Computed values

crystal, case, functional, remark, energy difference between the Ag interstitial or interstitialcy and the most stable state of Ag there [eV]
Ag diffusion along the coincidence interface of Cu(111) with Al-terminated α-Al2O3(0001), "matched at 13:4 surface cells, rotated by 13.9°, Al2O3 strained by -4.2% and -4.2%", RPBE, "the same calculation in r2SCAN missed its lab check; an idealized interface; metastable, as the host can rebuild around the defect; the cell's two interfaces act on each other across the thin layer", 0.70